{"formula": "Y2NiGeO6", "sg": "P21/c, no. 14", "xc": "r²SCAN+U", "net magnetic moment μ [μ_B/atom]": 0.00}